At the PBEsol level, CaGaTiZn in No. 216 shows an elastic modulus C12 of 60.01 GPa, an elastic modulus C44 of 49.71 GPa, a largest local magnetic moment (spin contribution) of 0.713 Bohr magnetons, a direction-averaged Drude plasma frequency of 3.159 eV, a product of resistivity and electron mean free path, averaged over directions of 17.18 10⁻¹⁶ Ω m² and a polycrystalline Poisson's ratio ν (Hill average) of 0.313.
According to PBEsol, MnGaAl2 in I4/mmm has an elastic modulus C12 of 97.86 GPa, an elastic modulus C13 of 56.68 GPa, an elastic modulus C33 of 239.8 GPa, an elastic modulus C44 of 73.36 GPa, a largest local magnetic moment (spin contribution) of 1.944 Bohr magnetons and a polycrystalline Poisson's ratio ν (Hill average) of 0.244.
According to PBEsol, NiRh2Sb in No. 139 has an elastic modulus C12 of 154.4 GPa, an elastic modulus C13 of 197.8 GPa, an elastic modulus C33 of 281.0 GPa, an elastic modulus C44 of 104.0 GPa, a largest local magnetic moment (spin contribution) of 0.212 Bohr magnetons and a polycrystalline Poisson's ratio ν (Hill average) of 0.346.
At the PBEsol level, AgAu2Ru in No. 119 shows an elastic modulus C12 of 148.8 GPa, an elastic modulus C13 of 162.6 GPa, an elastic modulus C33 of 215.9 GPa, an elastic modulus C44 of 76.18 GPa, a largest local magnetic moment (spin contribution) of 1.454 Bohr magnetons and a polycrystalline Poisson's ratio ν (Hill average) of 0.372.
At the PBEsol level, La2TeTi in No. 166 (remark: not the ground state) shows an elastic modulus C12 of 28.35 GPa, an elastic modulus C13 of 38.09 GPa, an elastic modulus C33 of 82.07 GPa, an elastic modulus C44 of 19.21 GPa, a largest local magnetic moment (spin contribution) of 1.499 Bohr magnetons and a polycrystalline Poisson's ratio ν (Hill average) of 0.374.
According to PBEsol, Mn2FeAl in F-43m (remark: doubtful) has an elastic modulus C12 of 145.6 GPa, an elastic modulus C44 of 121.7 GPa, a largest local magnetic moment (spin contribution) of 2.290 Bohr magnetons, a polycrystalline Poisson's ratio ν (Hill average) of 0.299, a longitudinal wave speed cL in a polycrystal of 6.322 km/s and a vt (polycrystal) of 3.384 km/s.
According to PBEsol, CoScZnZr in No. 99 has an elastic modulus C12 of 88.01 GPa, an elastic modulus C13 of 90.51 GPa, an elastic modulus C33 of 146.8 GPa, an elastic modulus C44 of 47.32 GPa, a largest local magnetic moment (spin contribution) of 0.665 Bohr magnetons and a polycrystalline Poisson's ratio ν (Hill average) of 0.328.
According to rVV10, MnNiSe2 in P-4m2 has an elastic modulus C12 of 36.48 GPa, an elastic modulus C13 of 32.95 GPa, an elastic modulus C33 of 50.23 GPa, an elastic modulus C44 of 11.60 GPa, a largest local magnetic moment (spin contribution) of 0.732 Bohr magnetons and a polycrystalline Poisson's ratio ν (Hill average) of 0.294.
At the PBEsol level, CoNiZn2 in P4/mmm shows an elastic modulus C12 of 122.0 GPa, an elastic modulus C13 of 155.2 GPa, an elastic modulus C33 of 165.1 GPa, an elastic modulus C44 of 118.3 GPa, a largest local magnetic moment (spin contribution) of 1.044 Bohr magnetons and a polycrystalline Poisson's ratio ν (Hill average) of 0.350.
At the PBEsol level, FePt2V in No. 123 (remark: doubtful) shows an elastic modulus C12 of 185.0 GPa, an elastic modulus C13 of 160.0 GPa, an elastic modulus C33 of 395.1 GPa, an elastic modulus C44 of 168.4 GPa, a largest local magnetic moment (spin contribution) of 2.402 Bohr magnetons and a polycrystalline Poisson's ratio ν (Hill average) of 0.248.
At the PBEsol level, Mn2PtSn in No. 216 (remark: not the ground state) shows an elastic modulus C12 of 63.25 GPa, an elastic modulus C44 of 90.73 GPa, a largest local magnetic moment (spin contribution) of 3.309 Bohr magnetons and a polycrystalline Poisson's ratio ν (Hill average) of 0.280.
At the r²SCAN level, CoCrSiTi in No. 216 (remark: doubtful: the run may have ended in a false, metastable or unconverged electronic or spin state) shows an elastic modulus C12 of 150.1 GPa, an elastic modulus C44 of 98.00 GPa and a largest local magnetic moment (spin contribution) of 3.260 Bohr magnetons.
At the PBEsol level, CaTiCu2 in P4/mmm shows an elastic modulus C12 of 67.38 GPa, an elastic modulus C13 of 52.97 GPa, an elastic modulus C33 of 143.4 GPa, an elastic modulus C44 of 36.10 GPa, a largest local magnetic moment (spin contribution) of 0.215 Bohr magnetons and a direction-averaged Drude plasma frequency of 3.804 eV.
At the r²SCAN level, IrMnTe in No. 216 shows an elastic modulus C12 of 109.6 GPa, an elastic modulus C44 of 33.91 GPa, a largest local magnetic moment (spin contribution) of 4.063 Bohr magnetons, a polycrystalline Poisson's ratio ν (Hill average) of 0.386, a longitudinal wave speed cL in a polycrystal of 4.005 km/s and a vt (polycrystal) of 1.724 km/s.
At the PBEsol level, MnPd2Pt in P4/mmm shows an elastic modulus C12 of 160.2 GPa, an elastic modulus C13 of 172.2 GPa, an elastic modulus C33 of 279.0 GPa, an elastic modulus C44 of 111.5 GPa, a largest local magnetic moment (spin contribution) of 3.784 Bohr magnetons and a polycrystalline Poisson's ratio ν (Hill average) of 0.323.
At the PBEsol level, CoGaMn in No. 107 shows an elastic modulus C12 of 102.0 GPa, an elastic modulus C13 of 123.8 GPa, an elastic modulus C33 of 203.8 GPa, an elastic modulus C44 of 101.6 GPa, a largest local magnetic moment (spin contribution) of 2.980 Bohr magnetons and a polycrystalline Poisson's ratio ν (Hill average) of 0.339.
According to PBEsol, FeRhZr2 in No. 123 has an elastic modulus C12 of 129.4 GPa, an elastic modulus C13 of 135.8 GPa, an elastic modulus C33 of 245.4 GPa, an elastic modulus C44 of 41.59 GPa, a largest local magnetic moment (spin contribution) of 1.068 Bohr magnetons and a polycrystalline Poisson's ratio ν (Hill average) of 0.371.
According to PBEsol, Co2GaV in No. 123 has an elastic modulus C12 of 122.9 GPa, an elastic modulus C13 of 184.2 GPa, an elastic modulus C33 of 271.7 GPa, an elastic modulus C44 of 115.9 GPa, a largest local magnetic moment (spin contribution) of 0.744 Bohr magnetons and a polycrystalline Poisson's ratio ν (Hill average) of 0.333.
At the PBEsol level, Pt2CoAl in P4/mmm shows an elastic modulus C12 of 192.1 GPa, an elastic modulus C13 of 174.0 GPa, an elastic modulus C33 of 316.8 GPa, an elastic modulus C44 of 119.4 GPa, a largest local magnetic moment (spin contribution) of 1.526 Bohr magnetons and a polycrystalline Poisson's ratio ν (Hill average) of 0.305.
According to PBEsol, HfMnRuTi in No. 99 has an elastic modulus C12 of 114.6 GPa, an elastic modulus C13 of 113.9 GPa, an elastic modulus C33 of 372.9 GPa, an elastic modulus C44 of 65.82 GPa, a largest local magnetic moment (spin contribution) of 0.669 Bohr magnetons and a polycrystalline Poisson's ratio ν (Hill average) of 0.308.
According to PBEsol, CoNi3 in No. 166 has an elastic modulus C12 of 156.9 GPa, an elastic modulus C13 of 123.2 GPa, an elastic modulus C33 of 449.0 GPa, an elastic modulus C44 of 99.07 GPa, a largest local magnetic moment (spin contribution) of 1.710 Bohr magnetons and a polycrystalline Poisson's ratio ν (Hill average) of 0.286. Experimentally, CoNi3 (Fm-3m) has an ordered moment of 1.9 μB (for Co, neutron diffraction).
At the PBEsol level, AlCoIrZr in No. 216 shows an elastic modulus C12 of 162.2 GPa, an elastic modulus C44 of 95.50 GPa, a largest local magnetic moment (spin contribution) of 0.944 Bohr magnetons, a polycrystalline Poisson's ratio ν (Hill average) of 0.330, a longitudinal wave speed cL in a polycrystal of 5.375 km/s and a vt (polycrystal) of 2.710 km/s.
According to PBEsol, CoMoNb2 in No. 123 has an elastic modulus C12 of 155.0 GPa, an elastic modulus C13 of 117.8 GPa, an elastic modulus C33 of 346.7 GPa, an elastic modulus C44 of 49.83 GPa, a largest local magnetic moment (spin contribution) of 0.600 Bohr magnetons and a polycrystalline Poisson's ratio ν (Hill average) of 0.350.
According to BEEF-vdW, MoVZr2 in No. 225 (remark: not the ground state) has an elastic modulus C12 of 93.31 GPa, an elastic modulus C44 of 34.71 GPa, a largest local magnetic moment (spin contribution) of 2.096 Bohr magnetons, a polycrystalline Poisson's ratio ν (Hill average) of 0.357, a longitudinal wave speed cL in a polycrystal of 4.973 km/s and a vt (polycrystal) of 2.342 km/s.